{"compound": "bare Mo(110) slab", "system": "one impact of a neutral 25 eV H atom, incident along the normal, aimed at a point 0.1 Å from the highest Mo atom, on a line that passes 0.10 Å from Mo at the top and 1.47 Å from Mo 2.1 Å below the top, slab at 0 K, at the moment of the greatest force on the projectile", "method": "r²SCAN molecular dynamics", "remark": "one trajectory, not a mean; leaves out the loss to the electrons, which may be larger", "force acting on the projectile [eV/Å]": 130.4, "separation between the projectile and its nearest Mo neighbour [Å]": 0.79, "signed depth of the projectile from the uppermost host atom (positive downward) [Å]": -0.77, "projectile KE [eV]": 0.41}
{"compound": "bare Ir(111)", "system": "Cl atom (bonded to 3 Ir of the surface) of reacted ClF3 (split into Cl (on Ir) and 3 × F (on Ir)), coverage 0.98 per nm²", "method": "RPBE ΔSCF on r²SCAN+rVV10 geometries", "remark": "its lab check passed, but had no case like this; other products may be lower", "E_B(Cl 2p3/2) (E_F = 0, calibrated to one experimental line) [eV]": 198.84}
{"compound": "formation of 2 H* from surface-bound H2 on the (0001) facet of Ru with CH2CHCHCH2 already adsorbed at an areal density of 2.0 nm⁻²", "system": "1.02 nm² cell", "method": "RPBE//rev-vdW-DF2", "remark": "not checked against measurements; an adsorbed state may be short-lived", "energy change of the surface reaction, each species adsorbed on its own [eV]": -0.68}
{"compound": "layered hexagonal (held flat) AlN with In on 33.3% of the cation sites", "system": "clamped to the wurtzite phase's (0001) plane at -1% biaxial strain, one quasi-random Al32In16N48 cell", "method": "HSE06 on r²SCAN+rVV10 geometries", "remark": "this method missed its lab check", "calculated band gap (counting any defect levels) [eV]": 3.1}
{"compound": "cubic ReAl12", "space_group": "Im-3, no. 204", "system": "r2SCAN structure", "method": "r²SCAN with spin–orbit coupling + Boltzmann transport with a constant mean free path", "remark": "not checked against measurements", "orbital MR (B ⊥ I, Bλ = 100 T nm, three-axis average) [%]": 2.3, "orbital MR (B ⊥ I, Bλ = 1000 T nm, three-axis average) [%]": 38, "orbital contribution to the longitudinal magnetoresistance at Bλ = 100 T nm, averaged over x, y and z [%]": 1.3, "orbital contribution to the longitudinal magnetoresistance at Bλ = 1000 T nm, averaged over x, y and z [%]": 27}
{"compound": "adsorbate-free monoclinic HfO2(001) surface", "system": "ordered monolayer of the thiol C10H5F17S (R-SH → RS* + H*, R = 1H,1H,2H,2H-perfluorodecyl, H* on a surface anion), 2.53 molecules per nm², 2 per cell", "method": "r²SCAN+rVV10 on rev-vdW-DF2 geometries", "remark": "not checked against measurements", "grafting energy per molecule from the vapour onto the ungrafted surface (favourable when negative) [eV]": -2.70}
{"compound": "Cl adsorbed on clean RuAl(110), coverage 4.0 nm⁻²", "system": "reaction HCl(g) → Cl(surface) + 1/2 H2(g), 1.00 nm² cell", "method": "rev-vdW-DF2//r²SCAN+rVV10", "remark": "r2SCAN+rVV10 missed its lab check; r2SCAN+rVV10's magnetism here may be an artefact", "integral reaction energy at this coverage, averaged from zero coverage [eV]": -1.41}
{"compound": "β-Si3N4", "space_group": "P63/m, no. 176", "system": "antisite Si on the N sublattice, in its lowest form at each charge", "method": "HSE06", "remark": "not checked against measurements", "lowest eigenvalue of the elastic dipole tensor in charge state +1, with the Fermi level at the VBM (positive for lattice expansion) [eV]": 3.6, "P_2 (principal elastic dipole components ordered P_1 ≤ P_2 ≤ P_3, positive = expansive), q = +1, E_F = E_VBM [eV]": 34.1, "largest principal elastic dipole component, q = +1, Fermi level referenced to and set at the VBM (positive sign for lattice dilation) [eV]": 34.1}
{"compound": "low-density non-crystalline InGaZnO4 (mass density 5.24 g/cm³)", "system": "Zn atom (bonded to 4 O; 3.33 Å from the defect) at an O vacancy (charge +2; the missing O was bonded to 1 Ga and 2 Zn; nearest metals Zn at 1.9 Å, Zn at 2.0 Å, Ga at 2.2 Å, Zn at 3.3 Å and Ga at 3.5 Å)", "method": "r²SCAN", "remark": "such values missed their lab check; a learned potential made the glass", "C_Q (e²qQ/h) of ⁶⁷Zn [MHz]": -19.1, "EFG tensor asymmetry": 0.86}
{"compound": "amorphous In-Ga-Zn oxide (In:Ga:Zn = 3:1:1)", "system": "In atom (neighbours O at 2.05, 2.11, 2.21 and 2.27 Å; nearest metal Zn at 2.79 Å; 2.06 Å from the defect) with the most spin in its sphere at an O vacancy (charge +1; the missing O was bonded to 2 In and 2 Zn; nearest metals Zn at 1.7 Å, In at 2.1 Å, Zn at 2.3 Å, In at 2.4 Å and In at 3.8 Å)", "method": "LAK on r²SCAN geometries", "remark": "not checked against measurements; a learned potential made the glass; it may ionize in a larger cell; the isotropic part lacks core polarization; this form is never the stable one in HSE06", "¹¹⁵In isotropic hyperfine coupling constant [MHz]": 2461, "smallest-magnitude principal value of the ¹¹⁵In hyperfine tensor [MHz]": 2392, "principal hyperfine parameter A_ii of ¹¹⁵In (second largest in magnitude) [MHz]": 2396, "principal hyperfine parameter A_ii of ¹¹⁵In (largest in magnitude) [MHz]": 2593}
{"compound": "reaction of [RuF2(H2O)4]⁺ with F⁻ in water to give dissolved [RuF3(H2O)3] and H2O", "method": "LC-ωPBE-D3(BJ)/SMD//B3LYP-D4 with no outer waters", "remark": "the same calculation in ωB97M-V/SMD missed its lab check; the method's mean absolute error on like measurements is 8.8 log units", "common logarithm of the equilibrium binding constant at 25 °C": 13.8}
{"compound": "the aqueous cleavage of the Si-O bond of Si(OH)3-OSn(OH)3 (a cluster model of a silicate of Sn) by water (helped by H3PO4)", "system": "3 further explicit waters, etchant at 1 mol/L, associative path", "method": "ωB97M-V/SMD//B3LYP-D4", "remark": "this method missed its lab check; the change with temperature is unreliable; the metal has fewer neighbors than in many solids, so may react far more easily than its film; the metal may hold too few waters; forms with a further bridge, which can be much lower, were left out", "ΔG‡(80 °C, largest rise from reactants or any earlier minimum) [kJ mol⁻¹]": 60.4, "log10 of the Eyring rate constant per bond (s⁻¹) at 80 °C and 1 M etchant": 3.9, "ΔG‡(160 °C, largest rise from reactants or any earlier minimum) [kJ mol⁻¹]": 62.8, "log10 of the Eyring rate constant per bond (s⁻¹) at 160 °C and 1 M etchant": 5.4}
{"compound": "bare alpha-MoO3(010)", "system": "ligand transfer O* + Htfac → O-H* + tfac* (tfac = trifluoroacetylacetonate), which hands tfac to a top Mo atom (originally bonded to 6 O), 1.29 nm² cell", "method": "RPBE//r²SCAN+rVV10", "remark": "not checked against measurements; a lower path may exist; the slab may be too thin", "activation energy from the adsorbed state [eV]": 2.38, "energy of the transition state relative to the isolated reactants [eV]": 2.59, "reverse activation energy [eV]": 0.69, "overall barrier (largest rise from any state to a later one) [eV]": 2.59}
{"compound": "non-crystalline Mo60Si15N25", "system": "melt-quenched, atoms at rest", "method": "LDA + Kubo-Greenwood on PBEsol geometries", "remark": "the same calculation in r2SCAN missed its lab check on glasses; a learned potential made the glass", "residual electrical resistivity [μΩ cm]": 162}
{"compound": "non-crystalline In-Zn oxide of metal composition In:Zn = 1:1", "system": "In atom (bonded to 5 O; 3.63 Å from the defect) at an O vacancy holding one H (charge -1; as H on metal; the missing O was bonded to 4 In; nearest metals In at 1.9 Å, In at 2.1 Å, In at 2.3 Å, In at 2.6 Å and Zn at 3.1 Å)", "method": "r²SCAN", "remark": "such values missed their lab check, which had only other elements; a learned potential made the glass; it may ionize in a larger cell; metals trap two of the electrons, and in HSE06 such forms are almost never as stable as charge +1", "¹¹⁵In quadrupolar coupling constant C_Q [MHz]": 190, "EFG tensor asymmetry": 0.53}
{"compound": "gas-phase reaction ZnBr2 + H2O → ZnBr(OH) + HBr", "method": "ωB97M(2)//PBE0-D3(BJ)", "remark": "not checked against measurements", "ΔH_rxn at 298 K [kJ mol⁻¹]": 102.2}
{"compound": "orthorhombic Si2N2O", "space_group": "Cmc21, no. 36", "system": "Si vacancy defect, charge -4, atom: Si with 2 N at 1.59 to 1.77 Å and 2 O at 1.69 to 1.71 Å, part of the defect", "method": "r²SCAN", "ground-state partial charge on silicon from Bader analysis [e]": 3.13, "Bader charge difference Δq of Si (defective minus pristine crystal) [e]": 0.00}
{"compound": "non-crystalline In-Ga oxide of metal composition In:Ga = 1:1", "system": "Ga atom (with a share of the trapped electrons; neighbours O at 1.86, 1.90 and 1.99 Å; nearest metal In at 2.55 Å; 1.61 Å from the defect) at an O vacancy (charge 0; the missing O was bonded to 1 In and 2 Ga; nearest metals Ga at 1.6 Å, In at 2.2 Å, Ga at 3.1 Å, Ga at 3.7 Å and In at 3.8 Å)", "method": "r²SCAN ΔSCF", "remark": "not checked against measurements; a learned potential made the glass", "Ga 2p XPS binding energy shift vs. the mean over Ga atoms in the defect-free film [eV]": -0.37}
{"compound": "fluorinated α-Al2O3(0001) with 10.2 F/nm²", "system": "reaction Al* + 3 F* + 3 HI(g) → Al vacancy + AlI3(g) + 3 HF(g) at a top Al atom (originally bonded to 3 F and 3 O), in a rebuilt form of the surface, 1.37 nm² cell", "method": "HSE06-D3(BJ)//r²SCAN+rVV10", "remark": "r2SCAN+rVV10 missed its lab check on which materials etch; the starting site has a lower form; the surface has many rebuilt forms, and lower ones may exist", "energy change of the overall reaction per etched atom [eV]": 5.10}
{"compound": "4H-SiC", "space_group": "P63mc", "system": "Pd on Si's site, in its lowest form at each charge", "method": "DD-r²SCAN", "remark": "not checked against measurements", "(+1/0) thermodynamic transition level above the valence band edge [eV]": 1.13, "pressure derivative of the (+1/0) level position above the valence-band maximum [meV/GPa]": 5, "shift per unit pressure of the (+1/0) trap depth measured from the conduction band edge, E_C − E_T [meV/GPa]": -2}
{"compound": "the reaction Al(CH3CH(CH2)CH3)2(Me-amd)* → Al(CH3CH(CH2)CH3)2* + Me-amd* on Al/Ir-terminated IrAl(110)", "system": "Me-amd: N,N'-dimethylacetamidinate", "method": "optB88-vdW//rev-vdW-DF2", "remark": "the same calculation in rev-vdW-DF2 missed its lab check; the saddle has no imaginary mode on a rigid slab", "E_TS − E_IS, with the adsorbed reactant as initial state [eV]": 0.14, "E_a,app (from the gas-phase reactant) [eV]": -2.25}
{"compound": "NbF4 adspecies on the Si termination of NbSi2(10-12)", "method": "RPBE//rev-vdW-DF2", "remark": "the same calculation in rev-vdW-DF2 missed its lab check on binding energies; some starts fell apart, so it may be short-lived", "adsorption Gibbs free energy ΔG_ads(T, p) at T = 200 °C and p = 10 Pa, harmonic approximation [eV]": 0.10, "adsorption Gibbs free energy ΔG_ads(T, p) at T = 300 °C and p = 10 Pa, harmonic approximation [eV]": 0.37, "adsorption Gibbs free energy ΔG_ads(T, p) at T = 400 °C and p = 10 Pa, harmonic approximation [eV]": 0.64}
{"compound": "quartz (SiO2)", "space_group": "P3221, no. 154", "system": "Au substitutional on Si, net spin 1 μB at charge 0 and 0 μB at charge -1", "method": "HISS", "remark": "such values missed their lab check", "reorganization energy in charge state 0, from the optimized geometry of charge state -1 [eV]": 1.04, "Huang–Rhys S of the final charge state 0 after a vertical transition at the geometry of charge state -1": 33, "effective phonon energy at charge 0, 0/-1 configuration coordinate [meV]": 24, "reorganization energy in charge state -1, from the optimized geometry of charge state 0 [eV]": 1.08, "Huang–Rhys S of the final charge state -1 after a vertical transition at the geometry of charge state 0": 32, "effective phonon energy at charge -1, 0/-1 configuration coordinate [meV]": 26}
{"compound": "one W atom on free-standing pristine monolayer 1H-WSe2", "system": "at its deepest site", "method": "r²SCAN+rVV10", "remark": "a lower state that displaces an atom of the sheet isn't counted", "normal distance to the central plane of the 2D layer [Å]": 0.00, "Bader charge on the W atom [e]": 0.96, "Hirshfeld magnetic moment of W [μ_B]": 0.00, "total spin moment M_tot [μ_B]": 0, "shortest W–Se interatomic distance [Å]": 2.49, "shortest W-W separation [Å]": 2.54}
{"compound": "amorphous SiOCN with 11% H (modelled as Si40O40N18C10H14)", "system": "reaction Si-N + H2 → Si-H + H-N of one molecule with one Si-N bond, at one 1.77 Å bond picked as typical, with the attacked Si bonded to 1 O, 2 N and 1 C, and the leaving N to 3 Si at angles of 107° and 122° to the bond, at the transition state", "method": "r²SCAN+rVV10", "remark": "the glass is a bond-switching model; the attacked bond doesn't fully break", "partial-Hessian imaginary frequency (remaining host atoms fixed) [1/cm]": 1389, "Si(attacked)–N(leaving) distance [Å]": 1.91, "distance between the attacked Si and the attacking H of the molecule [Å]": 1.71, "distance between the attacking H of the molecule and the transferred H [Å]": 1.08, "internuclear distance r from the migrating H to the leaving-group N [Å]": 1.26}
{"compound": "Co-doped Σ7 (321)[-111] symmetric tilt grain boundary of bcc W", "system": "substituting for W, 5.32 solute atoms per nm²", "method": "LDA + Landauer transport", "remark": "the same calculation in r2SCAN missed its lab check on pure metals' clean boundaries; the solute changed the boundary's structure; what a magnetic solute adds depends strongly on the functional; the functionals differ on the solute's moment; may not be converged; its magnetic state is unsure", "increase in resistance-area product over the clean boundary [fΩ m²]": 0.35, "specific resistance [fΩ m²]": 1.41, "average electron reflection coefficient [%]": 57.4, "conductance per area from the Landauer formula [×10¹⁵ S/m²]": 0.4056}
{"compound": "Ca/Ge co-substituted wurtzite AlN with cation-site fractions of 16.7% Ca and 16.7% Ge", "system": "stress-free, one quasi-random Al32Ca8Ge8N48 cell", "method": "r²SCAN+rVV10", "mean Born effective charge of Al, ⊥ c [e]": 2.59, "mean BEC of Al along c [e]": 2.69, "mean Born effective charge of Ca, ⊥ c [e]": 2.17, "mean BEC of Ca along c [e]": 2.22, "mean Born effective charge of Ge, ⊥ c [e]": 3.05, "mean BEC of Ge along c [e]": 3.15}
{"compound": "ZnF2(110)", "system": "reaction Zn* + 2 F* + 2 SiCl4(g) → Zn vacancy + ZnCl2(g) + 2 SiFCl3(g) at a top Zn atom (originally bonded to 5 F), 1.65 nm² cell", "method": "ωB97M-V//r²SCAN+rVV10", "remark": "r2SCAN+rVV10 missed its lab check on which materials etch", "energy change of the overall reaction per etched atom [eV]": 1.46}
{"compound": "amorphous 2:2:1 indium-gallium-zinc oxide", "system": "O atom (bonded to 2 In, 1 Ga and 1 Zn; 3.03 Å from the defect) at interstitial H (charge +1; as a hydroxyl; nearest metals Ga at 2.3 Å, Ga at 2.5 Å, Ga at 2.6 Å, In at 2.7 Å and In at 3.5 Å)", "method": "r²SCAN", "remark": "not checked against measurements; a learned potential made the glass; includes a lasting rearrangement of the glass; without the cell's charged background, about 0.2 eV higher per unit of positive charge; with the core hole its sign may differ", "O 1s binding energy shift in the initial-state approximation, relative to the O mean in the pristine film [eV]": 0.08, "O 1s binding energy shift without final-state effects, relative to the same atom in the absence of the defect [eV]": 0.14}
{"compound": "orthorhombic NiSi", "space_group": "Pnma, no. 62", "system": "Si vacancy defect", "method": "PBEsol + dilute-defect thermodynamics", "remark": "not checked against measurements", "effective energy of formation of the defect at low temperature, stoichiometric crystal [eV]": 1.55}
{"compound": "gaseous TiF(OH)", "system": "name: fluoro(hydroxo)titanium", "method": "ωB97M-V without VV10//ωB97X-D3(BJ)", "μ [D]": 2.24}
{"compound": "amorphous 1:3:6 indium-gallium-zinc oxide", "system": "Ga atom (bonded to 4 O; 2.95 Å from the defect) at interstitial H (charge +1; as a hydroxyl; nearest metals Zn at 2.5 Å, Zn at 2.5 Å, In at 2.7 Å, Ga at 2.9 Å and Zn at 3.0 Å)", "method": "r²SCAN", "remark": "such values missed their lab check; a learned potential made the glass; the structure isn't a minimum in HSE06", "C_Q(⁷¹Ga) [MHz]": 11.7, "EFG tensor asymmetry": 0.50}